Calculated properties

BeSnP2 (I-42d) / the study of doping limits (r²SCAN, against HSE06's band edges) / p-type doping limit above the VBM -0.07 eV / n-type Fermi-level limit below E$_{C}$ -0.02 eV